Relaxed structures from a DFT study of these cases:
- tricarbonyl(trimethylenemethane)ruthenium adsorbed on a full inhibitor layer of (dimethylamino)trimethylsilane (bound by SiMe3(NMe2) → SiC3H9* + C2H6N*; 0.7 per nm²) on dried amorphous SiO2, with strained, exposed Si and 1.4 free OH per nm²
- the reaction O-H* + Ru(tmm)(CO)3 → O-Ru(CO)3(tmm·H)* (Ru(tmm)(CO)3 = tricarbonyl(trimethylenemethane)ruthenium) at a full inhibitor layer of (dimethylamino)trimethylsilane (bound by SiMe3(NMe2) → SiC3H9* + C2H6N*; 0.7 per nm²) on dried amorphous SiO2, with strained, exposed Si and 1.4 free OH per nm²
- the reaction Ru(tmm)(CO)3 → Ru(tmm)(CO)2* + CO (Ru(tmm)(CO)3 = tricarbonyl(trimethylenemethane)ruthenium) at a full inhibitor layer of (dimethylamino)trimethylsilane (bound by SiMe3(NMe2) → SiC3H9* + C2H6N*; 0.7 per nm²) on dried amorphous SiO2, with strained, exposed Si and 1.4 free OH per nm²
- the reaction [C2H6N]* + Ru(tmm)(CO)3 → [C2H6N]Ru(tmm)(CO)2* + CO (Ru(tmm)(CO)3 = tricarbonyl(trimethylenemethane)ruthenium) at a full inhibitor layer of (dimethylamino)trimethylsilane (bound by SiMe3(NMe2) → SiC3H9* + C2H6N*; 0.7 per nm²) on dried amorphous SiO2, with strained, exposed Si and 1.4 free OH per nm²

They can include metastable forms and reference structures, such as a clean host or a free molecule. Learned potentials proposed many of the starting structures, and made any amorphous part.

A slab (C12H29NO61RuSi30), relaxed in r2SCAN+rVV10 with the first 34 atoms held:
134
Lattice="12.0481 0 0 -0.1842 12.0409 0 0 0 27.5" pbc="T T F"
H 6.495 8.504 6
H 1.397 2.37 6.221
H 5.891 4.253 6.189
H 11.44 11.547 6.235
O 0.269 11.591 6.618
O 0.771 2.226 6.933
O 8.161 3.645 7.092
H 10.633 4.226 7.212
Si 6.606 3.958 7.436
Si 6.571 8.685 7.449
Si 0.771 0.764 7.654
O 7.192 10.182 7.743
H 2.94 4.14 7.884
Si 9.444 3.98 8.027
O 5.941 2.668 8.148
O 7.549 7.546 8.092
O 5.076 8.57 8.086
O 2.237 0.405 8.21
O 6.488 5.182 8.481
O 9.145 0.083 8.704
O 11.695 0.874 8.784
O 9.067 5.368 8.81
O 3.884 10.753 8.875
O 9.703 2.679 8.951
Si 7.654 6.183 8.968
Si 7.948 10.878 9
Si 3.326 0.06 9.347
Si 10.2 1.178 9.301
Si 4.285 9.267 9.312
O 8.806 9.659 9.647
O 2.968 8.441 9.835
O 6.863 11.426 10.101
O 5.329 9.28 10.562
O 2.308 11.819 10.685
Si 3.084 4.307 9.332
O 3.144 5.898 9.51
Si 5.374 2.485 9.63
O 4.473 1.151 9.663
O 4.43 3.723 10.017
O 1.863 3.611 10.129
O 6.694 2.559 10.541
O 7.336 6.399 10.545
Si 2.864 7.037 10.589
O 10.434 1.139 10.893
O 1.383 6.777 11.202
Si 9.084 9.452 11.256
O 11.784 3.367 11.477
Si 1.343 3.349 11.638
O 10.548 10.02 11.574
O 9.131 3.233 11.716
O 4.058 7.134 11.691
Si 7.1 11.573 11.72
Si 7.713 2.439 11.761
O 8.956 7.933 11.797
O 8.132 0.886 11.909
Si 10.545 2.423 11.878
Si 7.66 6.971 12.023
Si 5 8.444 11.971
Si 1.939 0.3 12.102
O 7.995 10.298 12.115
O 1.936 1.935 12.198
O 0.249 11.831 12.268
O 6.398 7.87 12.549
O 1.76 4.611 12.609
Si 1.14 6.13 12.67
Si 11.321 10.685 12.82
O 5.884 11.747 12.795
O 4.205 9.402 13.008
O 6.929 2.866 13.084
O 7.952 5.817 13.126
O 11.668 6.051 13.23
O 2.63 11.611 13.24
O 10.854 1.95 13.381
O 0.134 9.476 13.47
O 1.854 7.232 13.65
O 10.289 11.417 13.849
Si 3.38 10.395 14.004
Si 1.064 8.489 14.359
Si 10.266 0.884 14.465
Si 7.466 2.406 14.545
Si 5.865 11.868 14.454
O 8.742 1.419 14.666
Si 8.229 5.45 14.704
H 2.781 4.117 14.809
Si 11.338 6.214 14.84
O 2.286 9.487 14.842
H 8.842 8.658 14.913
O 4.45 11.201 14.935
O 6.247 1.378 15.002
O 9.749 5.962 15.019
O 7.053 10.962 15.03
O 7.942 3.875 15.125
O -0.046 7.678 15.286
H 5.015 4.774 15.575
H 1.851 2.79 15.668
C 2.7 3.465 15.67
O -0.036 5.04 15.723
O 7.195 6.24 15.669
H 7.266 7.196 15.722
H -0.081 11.18 15.698
H 9.835 9.753 15.847
C 8.96 9.103 15.906
N 11.031 0.897 15.967
H 0.898 5.05 15.968
H 5.606 8.477 15.994
H 1.058 0.528 16.236
C 0.084 0.026 16.329
C 3.904 3.062 16.326
C 4.912 4.071 16.392
Si 7.464 10.104 16.379
H 10.071 2.677 16.56
H 9.188 8.308 16.619
C 6.01 9.028 16.849
C 10.9 2.037 16.862
H 11.803 2.655 16.859
O 2.762 7.388 16.906
H 5.808 3.892 16.972
C 2.873 6.284 17.19
H 5.192 9.646 17.228
H 11.843 11.736 17.368
H 8.705 11.943 17.435
C 3.726 2.293 17.515
H 2.898 1.597 17.569
H 6.264 8.303 17.627
Ru 3.113 4.45 17.666
C 7.876 11.299 17.743
H 10.72 1.699 17.889
H 7.021 11.937 17.982
H 4.596 2.046 18.111
C 1.435 4.192 18.563
H 8.171 10.781 18.659
O 0.455 4.028 19.127
C 4.101 4.816 19.26
O 4.729 5.02 20.192

A slab (C12H29NO61RuSi30), relaxed in r2SCAN+rVV10 with the first 34 atoms held:
134
Lattice="12.0481 0 0 -0.1842 12.0409 0 0 0 27.5" pbc="T T F"
H 6.495 8.504 6
H 1.397 2.37 6.221
H 5.891 4.253 6.189
H 11.44 11.547 6.235
O 0.269 11.591 6.618
O 0.771 2.226 6.933
O 8.161 3.645 7.092
H 10.633 4.226 7.212
Si 6.606 3.958 7.436
Si 6.571 8.685 7.449
Si 0.771 0.764 7.654
O 7.192 10.182 7.743
H 2.94 4.14 7.884
Si 9.444 3.98 8.027
O 5.941 2.668 8.148
O 7.549 7.546 8.092
O 5.076 8.57 8.086
O 2.237 0.405 8.21
O 6.488 5.182 8.481
O 9.145 0.083 8.704
O 11.695 0.874 8.784
O 9.067 5.368 8.81
O 3.884 10.753 8.875
O 9.703 2.679 8.951
Si 7.654 6.183 8.968
Si 7.948 10.878 9
Si 3.326 0.06 9.347
Si 10.2 1.178 9.301
Si 4.285 9.267 9.312
O 8.806 9.659 9.647
O 2.968 8.441 9.835
O 6.863 11.426 10.101
O 5.329 9.28 10.562
O 2.308 11.819 10.685
Si 3.096 4.312 9.331
O 3.177 5.904 9.49
Si 5.376 2.482 9.629
O 4.474 1.149 9.663
O 4.435 3.72 10.02
O 1.871 3.635 10.138
O 6.705 2.548 10.527
O 7.337 6.402 10.545
Si 2.878 7.03 10.578
O 10.431 1.14 10.896
O 1.401 6.745 11.184
Si 9.08 9.457 11.258
O 11.797 3.357 11.479
Si 1.358 3.35 11.645
O 10.538 10.036 11.587
O 9.135 3.236 11.71
O 4.065 7.132 11.684
Si 7.095 11.574 11.718
Si 7.718 2.439 11.751
O 8.955 7.937 11.798
O 8.128 0.885 11.918
Si 10.549 2.427 11.877
Si 7.655 6.977 12.022
Si 4.999 8.442 11.971
Si 1.938 0.301 12.101
O 7.989 10.299 12.118
O 1.957 1.934 12.189
O 0.236 11.859 12.259
O 6.401 7.881 12.55
O 1.76 4.6 12.634
Si 1.146 6.12 12.659
Si 11.316 10.712 12.824
O 5.866 11.745 12.78
O 4.196 9.394 13.011
O 6.926 2.88 13.064
O 7.95 5.827 13.128
O 11.651 6.052 13.17
O 2.606 11.587 13.24
O 10.842 1.982 13.397
O 0.139 9.516 13.479
O 1.831 7.246 13.63
O 10.291 11.447 13.862
O 4.993 5.201 14.029
Si 3.364 10.38 14.007
Si 1.044 8.491 14.352
Si 5.843 11.87 14.435
Si 10.25 0.91 14.475
Si 7.435 2.415 14.528
O 8.722 1.442 14.662
Si 8.219 5.447 14.698
Si 11.337 6.211 14.779
H 8.813 8.655 14.855
O 2.282 9.465 14.857
O 4.436 11.196 14.929
O 6.216 1.384 14.971
O 9.766 5.889 14.999
O 7.039 10.977 15.017
O 7.884 3.884 15.133
C 4.589 4.954 15.07
O -0.102 7.682 15.238
O 1.798 2.604 15.44
H -0.018 4.203 15.473
O 0.153 5.135 15.636
O 7.26 6.28 15.701
H 7.349 7.236 15.716
C 8.944 9.098 15.848
H 9.814 9.752 15.773
H -0.147 11.209 15.771
C 2.556 3.317 15.927
N 10.991 0.947 15.989
H 5.601 8.457 15.987
Si 7.455 10.098 16.349
H 10.079 2.78 16.49
C 11.778 12.028 16.477
H 0.894 0.453 16.631
H 9.194 8.304 16.556
Ru 3.801 4.493 16.756
C 6.004 9.025 16.832
C 10.785 2.057 16.903
C 2.73 6.069 16.866
O 2.178 7.06 17.017
H 11.729 2.576 17.114
H 6.281 3.118 17.105
H 5.187 9.646 17.207
H 11.451 11.601 17.434
H 8.716 11.923 17.392
C 5.289 2.994 17.521
H 4.909 1.981 17.564
H 6.267 8.311 17.617
C 7.896 11.277 17.718
H 6.264 5.452 17.776
H 10.382 1.71 17.863
H 7.049 11.915 17.984
C 5.293 5.293 18.228
C 4.847 3.959 18.477
H 8.216 10.751 18.621
H 4.907 6.094 18.847
C 3.481 3.836 18.878
H 3.05 2.847 18.967
H 3.051 4.602 19.512

A slab (C5H23NO58Si30), relaxed in r2SCAN+rVV10 with the first 34 atoms held:
117
Lattice="12.0481 0 0 -0.1842 12.0409 0 0 0 27.5" pbc="T T F"
H 6.495 8.504 6
H 1.397 2.37 6.221
H 5.891 4.253 6.189
H 11.44 11.547 6.235
O 0.269 11.591 6.618
O 0.771 2.226 6.933
O 8.161 3.645 7.092
H 10.633 4.226 7.212
Si 6.606 3.958 7.436
Si 6.571 8.685 7.449
Si 0.771 0.764 7.654
O 7.192 10.182 7.743
H 2.94 4.14 7.884
Si 9.444 3.98 8.027
O 5.941 2.668 8.148
O 7.549 7.546 8.092
O 5.076 8.57 8.086
O 2.237 0.405 8.21
O 6.488 5.182 8.481
O 9.145 0.083 8.704
O 11.695 0.874 8.784
O 9.067 5.368 8.81
O 3.884 10.753 8.875
O 9.703 2.679 8.951
Si 7.654 6.183 8.968
Si 7.948 10.878 9
Si 3.326 0.06 9.347
Si 10.2 1.178 9.301
Si 4.285 9.267 9.312
O 8.806 9.659 9.647
O 2.968 8.441 9.835
O 6.863 11.426 10.101
O 5.329 9.28 10.562
O 2.308 11.819 10.685
Si 3.095 4.311 9.33
O 3.172 5.902 9.493
Si 5.375 2.483 9.63
O 4.472 1.15 9.663
O 4.436 3.723 10.019
O 1.872 3.624 10.132
O 6.699 2.548 10.535
O 7.338 6.4 10.545
Si 2.872 7.03 10.579
O 10.43 1.14 10.895
O 1.39 6.746 11.177
Si 9.077 9.457 11.259
O 11.789 3.362 11.463
Si 1.35 3.351 11.638
O 10.535 10.035 11.588
O 9.129 3.238 11.706
O 4.06 7.131 11.685
Si 7.094 11.577 11.72
Si 7.713 2.439 11.758
O 8.954 7.938 11.798
O 8.131 0.886 11.918
Si 10.544 2.433 11.868
Si 7.659 6.974 12.023
Si 4.998 8.441 11.969
Si 1.936 0.3 12.1
O 7.985 10.299 12.118
O 1.942 1.935 12.194
O 0.237 11.852 12.259
O 6.398 7.872 12.549
O 1.747 4.604 12.622
Si 1.137 6.125 12.656
Si 11.313 10.71 12.825
O 5.87 11.756 12.786
O 4.2 9.398 13.008
O 6.929 2.877 13.076
O 7.956 5.827 13.131
O 11.649 6.061 13.188
O 2.608 11.592 13.241
O 10.844 1.989 13.387
O 0.128 9.513 13.489
O 1.832 7.259 13.61
O 10.293 11.452 13.862
Si 3.371 10.385 14.006
Si 1.05 8.494 14.348
Si 5.851 11.879 14.445
Si 10.257 0.917 14.468
Si 7.446 2.418 14.543
O 8.73 1.438 14.668
Si 8.219 5.45 14.707
Si 11.344 6.214 14.802
H 8.809 8.657 14.807
O 2.287 9.469 14.855
O 4.443 11.198 14.928
O 6.226 1.391 14.992
O 9.765 5.907 15.019
O 7.051 10.987 15.016
O 7.917 3.881 15.133
O -0.064 7.675 15.264
H 11.98 4.209 15.545
O 0.163 5.135 15.653
O 7.207 6.25 15.68
H 7.202 7.209 15.656
H 9.844 9.712 15.743
H -0.044 11.279 15.7
C 8.956 9.08 15.806
N 11.028 0.97 15.968
H 5.592 8.509 15.991
Si 7.491 10.097 16.335
C 0.02 0.059 16.406
H 0.987 0.568 16.503
H 10.072 2.77 16.504
H 9.181 8.266 16.499
C 6.034 9.044 16.838
C 10.815 2.07 16.892
H 11.748 2.618 17.08
H 5.242 9.676 17.247
H 11.633 11.668 17.383
H 8.811 11.882 17.378
H 6.298 8.306 17.599
C 7.974 11.26 17.704
H 10.455 1.708 17.863
H 7.147 11.92 17.977
H 8.282 10.718 18.601

A slab (C12H29NO61RuSi30), relaxed in r2SCAN+rVV10 with the first 34 atoms held:
134
Lattice="12.0481 0 0 -0.1842 12.0409 0 0 0 27.5" pbc="T T F"
H 6.495 8.504 6
H 1.397 2.37 6.221
H 5.891 4.253 6.189
H 11.44 11.547 6.235
O 0.269 11.591 6.618
O 0.771 2.226 6.933
O 8.161 3.645 7.092
H 10.633 4.226 7.212
Si 6.606 3.958 7.436
Si 6.571 8.685 7.449
Si 0.771 0.764 7.654
O 7.192 10.182 7.743
H 2.94 4.14 7.884
Si 9.444 3.98 8.027
O 5.941 2.668 8.148
O 7.549 7.546 8.092
O 5.076 8.57 8.086
O 2.237 0.405 8.21
O 6.488 5.182 8.481
O 9.145 0.083 8.704
O 11.695 0.874 8.784
O 9.067 5.368 8.81
O 3.884 10.753 8.875
O 9.703 2.679 8.951
Si 7.654 6.183 8.968
Si 7.948 10.878 9
Si 3.326 0.06 9.347
Si 10.2 1.178 9.301
Si 4.285 9.267 9.312
O 8.806 9.659 9.647
O 2.968 8.441 9.835
O 6.863 11.426 10.101
O 5.329 9.28 10.562
O 2.308 11.819 10.685
Si 3.081 4.307 9.331
O 3.122 5.896 9.523
Si 5.371 2.489 9.63
O 4.471 1.154 9.664
O 4.43 3.73 10.014
O 1.863 3.586 10.112
O 6.693 2.564 10.539
O 7.352 6.396 10.551
Si 2.85 7.041 10.6
O 10.433 1.146 10.892
O 1.374 6.782 11.228
Si 9.083 9.46 11.256
O 11.802 3.364 11.486
Si 1.364 3.348 11.632
O 10.545 10.044 11.557
O 9.136 3.244 11.704
O 4.054 7.138 11.693
Si 7.101 11.581 11.719
Si 7.719 2.447 11.752
O 8.963 7.944 11.801
O 8.134 0.894 11.902
Si 10.55 2.434 11.871
Si 7.674 6.97 12.031
Si 5.004 8.441 11.971
Si 1.942 0.31 12.097
O 7.994 10.305 12.118
O 1.968 1.942 12.203
O 0.234 11.889 12.242
O 6.402 7.865 12.547
O 1.805 4.609 12.584
Si 1.156 6.111 12.697
Si 11.332 10.716 12.786
O 5.886 11.761 12.796
O 4.214 9.405 13.013
O 6.938 2.875 13.078
O 7.985 5.834 13.148
O 2.609 11.597 13.239
O 11.704 5.973 13.289
O 10.836 1.962 13.38
O 0.209 9.532 13.385
O 1.856 7.243 13.657
O 10.303 11.419 13.841
Si 3.377 10.394 14.003
Si 1.057 8.517 14.318
Si 10.247 0.884 14.448
Si 7.463 2.413 14.541
Si 5.857 11.886 14.453
O 8.719 1.396 14.658
Si 8.265 5.448 14.725
H 2.857 4.836 14.926
Si 11.398 6.205 14.902
H 8.858 8.675 14.925
O 2.295 9.48 14.856
O 4.441 11.216 14.929
O 6.226 1.403 15
O 7.042 10.985 15.042
O 7.947 3.87 15.131
O 9.791 5.927 15.063
O -0.116 7.78 15.207
H 1.816 3.449 15.292
H 3.566 3.338 15.536
C 2.698 4.004 15.606
H 0.133 11.402 15.593
O 7.23 6.236 15.694
H 7.297 7.193 15.727
O 0.204 5.253 15.839
H 1.095 0.919 15.916
C 8.958 9.124 15.919
H 9.832 9.776 15.872
N 11.009 0.926 15.958
H 5.616 8.48 15.969
C 0.241 0.277 16.18
Si 7.454 10.116 16.382
H 11.488 2.919 16.543
H 3.345 6.414 16.584
H 9.181 8.327 16.633
H 9.79 2.463 16.715
C 10.812 2.094 16.805
C 6 9.029 16.834
C 2.61 4.451 17.026
H 0.342 -0.001 17.235
H 5.176 9.644 17.206
C 2.997 5.761 17.376
H 8.695 11.932 17.473
H 1.519 2.706 17.621
H 6.254 8.302 17.61
Ru 0.759 5.584 17.831
C 0.411 7.477 17.824
C 7.855 11.296 17.764
H 10.98 1.824 17.854
C 1.948 3.636 17.972
O 0.288 8.595 18.02
H 7.003 11.939 17.999
C 11.035 4.994 18.276
H 3.4 5.975 18.359
O 9.978 4.662 18.543
H 8.134 10.763 18.676
H 2.269 3.629 19.007
C 1.208 5.769 19.629
O 1.468 5.888 20.738

A slab (C5H23NO58Si30), relaxed in r2SCAN+rVV10 with the first 34 atoms held:
117
Lattice="12.0481 0 0 -0.1842 12.0409 0 0 0 27.5" pbc="T T F"
H 6.495 8.504 6
H 1.397 2.37 6.221
H 5.891 4.253 6.189
H 11.44 11.547 6.235
O 0.269 11.591 6.618
O 0.771 2.226 6.933
O 8.161 3.645 7.092
H 10.633 4.226 7.212
Si 6.606 3.958 7.436
Si 6.571 8.685 7.449
Si 0.771 0.764 7.654
O 7.192 10.182 7.743
H 2.94 4.14 7.884
Si 9.444 3.98 8.027
O 5.941 2.668 8.148
O 7.549 7.546 8.092
O 5.076 8.57 8.086
O 2.237 0.405 8.21
O 6.488 5.182 8.481
O 9.145 0.083 8.704
O 11.695 0.874 8.784
O 9.067 5.368 8.81
O 3.884 10.753 8.875
O 9.703 2.679 8.951
Si 7.654 6.183 8.968
Si 7.948 10.878 9
Si 3.326 0.06 9.347
Si 10.2 1.178 9.301
Si 4.285 9.267 9.312
O 8.806 9.659 9.647
O 2.968 8.441 9.835
O 6.863 11.426 10.101
O 5.329 9.28 10.562
O 2.308 11.819 10.685
Si 3.097 4.311 9.33
O 3.174 5.902 9.493
Si 5.376 2.482 9.629
O 4.472 1.151 9.663
O 4.438 3.723 10.02
O 1.875 3.625 10.133
O 6.701 2.544 10.533
O 7.339 6.399 10.545
Si 2.87 7.03 10.578
O 10.43 1.14 10.895
O 1.388 6.746 11.174
Si 9.076 9.455 11.26
O 11.789 3.365 11.459
Si 1.35 3.352 11.637
O 10.533 10.035 11.591
O 9.129 3.238 11.705
O 4.056 7.131 11.688
Si 7.094 11.575 11.721
Si 7.715 2.437 11.755
O 8.954 7.935 11.799
O 8.131 0.885 11.922
Si 10.546 2.434 11.866
Si 7.657 6.974 12.024
Si 4.996 8.441 11.969
Si 1.935 0.3 12.1
O 7.982 10.296 12.117
O 1.94 1.935 12.195
O 0.236 11.852 12.259
O 6.392 7.866 12.546
O 1.745 4.605 12.623
Si 1.134 6.127 12.654
Si 11.308 10.713 12.827
O 5.871 11.755 12.787
O 4.198 9.398 13.006
O 6.928 2.88 13.071
O 7.948 5.815 13.125
O 11.647 6.065 13.188
O 2.607 11.593 13.242
O 10.849 1.994 13.385
O 0.125 9.518 13.494
O 1.83 7.262 13.607
O 10.288 11.461 13.858
Si 3.373 10.386 14.006
Si 1.049 8.498 14.348
Si 5.858 11.873 14.447
Si 10.258 0.925 14.467
Si 7.44 2.421 14.539
O 8.737 1.464 14.673
Si 8.227 5.464 14.703
Si 11.346 6.217 14.803
H 8.861 8.692 14.896
O 2.288 9.469 14.855
O 4.444 11.199 14.928
O 6.225 1.392 14.989
O 9.769 5.9 15.018
O 7.059 10.989 15.018
O 7.868 3.9 15.139
O -0.061 7.675 15.265
H 11.982 4.21 15.535
O 0.166 5.135 15.65
O 7.333 6.412 15.665
H -0.06 11.272 15.703
H 9.883 9.774 15.843
H 6.432 6.143 15.853
C 8.999 9.137 15.885
N 11.033 0.977 15.965
H 5.681 8.503 15.99
C 0.024 0.062 16.399
Si 7.5 10.119 16.36
H 0.997 0.564 16.474
H 10.084 2.779 16.506
H 9.191 8.326 16.591
C 10.831 2.08 16.887
C 6.048 9.061 16.855
H 11.766 2.628 17.065
H 5.226 9.672 17.234
H 11.648 11.687 17.385
H 8.749 11.972 17.389
H 6.329 8.341 17.627
C 7.92 11.335 17.709
H 10.482 1.72 17.863
H 7.07 11.979 17.949
H 8.222 10.825 18.628

A slab (C12H29NO61RuSi30), relaxed in r2SCAN+rVV10 with the first 34 atoms held:
134
Lattice="12.0481 0 0 -0.1842 12.0409 0 0 0 27.5" pbc="T T F"
H 6.495 8.504 6
H 1.397 2.37 6.221
H 5.891 4.253 6.189
H 11.44 11.547 6.235
O 0.269 11.591 6.618
O 0.771 2.226 6.933
O 8.161 3.645 7.092
H 10.633 4.226 7.212
Si 6.606 3.958 7.436
Si 6.571 8.685 7.449
Si 0.771 0.764 7.654
O 7.192 10.182 7.743
H 2.94 4.14 7.884
Si 9.444 3.98 8.027
O 5.941 2.668 8.148
O 7.549 7.546 8.092
O 5.076 8.57 8.086
O 2.237 0.405 8.21
O 6.488 5.182 8.481
O 9.145 0.083 8.704
O 11.695 0.874 8.784
O 9.067 5.368 8.81
O 3.884 10.753 8.875
O 9.703 2.679 8.951
Si 7.654 6.183 8.968
Si 7.948 10.878 9
Si 3.326 0.06 9.347
Si 10.2 1.178 9.301
Si 4.285 9.267 9.312
O 8.806 9.659 9.647
O 2.968 8.441 9.835
O 6.863 11.426 10.101
O 5.329 9.28 10.562
O 2.308 11.819 10.685
Si 3.108 4.313 9.325
O 3.223 5.905 9.467
Si 5.38 2.476 9.629
O 4.476 1.145 9.662
O 4.435 3.71 10.026
O 1.872 3.65 10.129
O 6.709 2.547 10.522
O 7.357 6.394 10.551
Si 2.882 7.02 10.553
O 10.428 1.145 10.897
O 1.383 6.701 11.093
Si 9.076 9.469 11.263
O 11.794 3.356 11.469
Si 1.355 3.357 11.631
O 10.524 10.073 11.598
O 9.126 3.241 11.711
O 4.05 7.124 11.683
Si 7.086 11.579 11.722
Si 7.709 2.443 11.757
O 8.966 7.948 11.798
O 8.123 0.89 11.919
Si 10.541 2.435 11.876
Si 7.679 6.972 12.03
Si 5.002 8.431 11.967
Si 1.94 0.303 12.099
O 7.973 10.298 12.118
O 1.963 1.944 12.184
O 0.233 11.886 12.276
O 6.397 7.848 12.54
O 1.745 4.619 12.617
Si 1.108 6.137 12.587
Si 11.291 10.754 12.84
O 5.86 11.758 12.785
O 4.21 9.382 13.012
O 6.899 2.895 13.057
O 8.006 5.831 13.14
O 11.625 6.046 13.13
O 2.616 11.574 13.219
O 10.833 2.009 13.403
O 1.771 7.322 13.492
O 0.093 9.562 13.522
O 10.271 11.491 13.875
Si 3.375 10.375 14.001
Si 1.029 8.518 14.322
H 3.686 6.133 14.399
Si 5.844 11.879 14.447
Si 10.219 0.95 14.484
Si 7.398 2.438 14.531
O 8.689 1.471 14.636
Si 8.268 5.454 14.718
Si 11.388 6.19 14.752
O 2.284 9.457 14.838
H 3.635 3.729 14.859
H 8.841 8.696 14.925
O 4.437 11.192 14.926
O 6.187 1.404 14.978
O 9.847 5.791 15.045
O 7.052 11.006 15.019
O 7.854 3.902 15.132
C 1.285 2.389 15.237
O -0.072 7.66 15.223
O 1.96 1.49 15.328
H 0.36 4.197 15.284
O 0.365 5.145 15.512
C 3.859 6.311 15.452
O 7.418 6.43 15.684
H 4.101 7.327 15.737
H 6.478 6.246 15.788
H 9.895 9.804 15.802
C 3.804 3.936 15.911
C 9.011 9.174 15.893
H 11.797 11.234 15.933
N 10.958 1.029 16.002
H 5.776 8.494 15.99
C 4.29 5.226 16.27
H 10.158 2.949 16.357
Si 7.512 10.158 16.37
H 4.052 3.083 16.531
H 9.22 8.387 16.619
C 11.505 11.997 16.653
Ru 2.312 5.384 16.843
C 10.67 2.147 16.892
C 6.089 9.067 16.864
H 0.551 0.34 17.123
H 5.234 9.646 17.22
H 8.806 0.084 17.347
H 11.596 2.555 17.311
H 10.905 11.517 17.436
C 1.692 6.987 17.62
H 6.383 8.357 17.64
H 10.035 1.843 17.733
C 4.274 5.5 17.686
C 7.888 11.4 17.705
H 4.551 6.493 18.023
H 6.989 11.95 17.994
O 1.437 7.981 18.139
C 1.631 4.255 18.181
H 4.516 4.695 18.37
H 8.29 10.924 18.603
O 1.346 3.566 19.059

A slab (C11H29NO60RuSi30), relaxed in r2SCAN+rVV10 with the first 34 atoms held:
132
Lattice="12.0481 0 0 -0.1842 12.0409 0 0 0 27.5" pbc="T T F"
H 6.495 8.504 6
H 1.397 2.37 6.221
H 5.891 4.253 6.189
H 11.44 11.547 6.235
O 0.269 11.591 6.618
O 0.771 2.226 6.933
O 8.161 3.645 7.092
H 10.633 4.226 7.212
Si 6.606 3.958 7.436
Si 6.571 8.685 7.449
Si 0.771 0.764 7.654
O 7.192 10.182 7.743
H 2.94 4.14 7.884
Si 9.444 3.98 8.027
O 5.941 2.668 8.148
O 7.549 7.546 8.092
O 5.076 8.57 8.086
O 2.237 0.405 8.21
O 6.488 5.182 8.481
O 9.145 0.083 8.704
O 11.695 0.874 8.784
O 9.067 5.368 8.81
O 3.884 10.753 8.875
O 9.703 2.679 8.951
Si 7.654 6.183 8.968
Si 7.948 10.878 9
Si 3.326 0.06 9.347
Si 10.2 1.178 9.301
Si 4.285 9.267 9.312
O 8.806 9.659 9.647
O 2.968 8.441 9.835
O 6.863 11.426 10.101
O 5.329 9.28 10.562
O 2.308 11.819 10.685
Si 3.101 4.312 9.327
O 3.192 5.904 9.484
Si 5.377 2.48 9.63
O 4.473 1.149 9.661
O 4.437 3.719 10.021
O 1.874 3.635 10.13
O 6.698 2.544 10.537
O 7.347 6.395 10.548
Si 2.872 7.027 10.568
O 10.43 1.143 10.895
O 1.377 6.731 11.133
Si 9.077 9.458 11.259
O 11.787 3.369 11.45
Si 1.346 3.356 11.63
O 10.535 10.044 11.584
O 9.124 3.243 11.696
O 4.047 7.13 11.689
Si 7.093 11.575 11.723
Si 7.713 2.437 11.759
O 8.959 7.938 11.799
O 8.132 0.886 11.92
Si 10.541 2.441 11.861
Si 7.665 6.971 12.028
Si 4.997 8.437 11.969
Si 1.937 0.305 12.1
O 7.982 10.295 12.116
O 1.944 1.943 12.191
O 0.235 11.866 12.258
O 6.392 7.854 12.542
O 1.734 4.617 12.614
Si 1.114 6.138 12.618
Si 11.301 10.73 12.822
O 5.872 11.754 12.789
O 4.202 9.398 13.004
O 6.931 2.878 13.078
O 7.98 5.82 13.133
O 11.629 6.062 13.165
O 2.61 11.596 13.239
O 10.841 2.01 13.382
O 1.797 7.293 13.55
O 0.113 9.539 13.498
O 10.274 11.473 13.846
Si 3.378 10.389 14.004
H 3.526 5.479 14.34
Si 1.045 8.516 14.332
Si 10.262 0.933 14.464
Si 7.44 2.416 14.548
Si 5.861 11.868 14.453
O 8.74 1.461 14.682
Si 8.232 5.452 14.712
Si 11.342 6.235 14.774
O 2.29 9.468 14.842
H 8.836 8.67 14.885
O 4.445 11.199 14.928
O 6.227 1.386 14.992
O 9.794 5.854 15.042
O 7.061 10.981 15.019
H 2.937 3.18 15.064
O 7.88 3.891 15.141
O -0.068 7.679 15.241
C 3.789 5.697 15.367
H 4.25 6.663 15.549
H 11.95 4.237 15.633
O 0.227 5.143 15.595
O 7.331 6.394 15.667
H -0.08 11.24 15.71
H 6.419 6.115 15.809
H 9.886 9.752 15.804
N 11.07 0.986 15.943
C 8.998 9.122 15.868
H 5.701 8.502 15.996
C 3.242 3.441 16.073
H 1.065 0.562 16.311
C 4.029 4.617 16.263
C 0.08 0.078 16.352
H 10.207 2.843 16.438
Si 7.512 10.117 16.364
H 9.197 8.317 16.578
C 10.975 2.153 16.798
H 3.365 2.615 16.764
H 11.943 2.676 16.857
Ru 2.169 5.245 16.905
C 6.063 9.057 16.865
H 5.238 9.659 17.251
H 11.78 11.777 17.38
H 8.77 11.98 17.368
C 1.901 7.008 17.518
C 4.164 5.019 17.645
H 6.351 8.332 17.63
C 7.954 11.333 17.703
H 10.714 1.878 17.826
H 4.664 5.956 17.865
O 1.852 8.083 17.927
H 7.104 11.967 17.967
H 4.278 4.249 18.399
C 1.33 4.424 18.371
H 8.282 10.822 18.611
O 0.931 3.902 19.317
